Computed values

Crystal; System; Method; Remark; Highest Γ-point phonon frequency [cm^-1]
alpha-Li3N; +1% isotropic strain within the (0001) plane; GGA-PBEsol; without LO-TO splitting; 692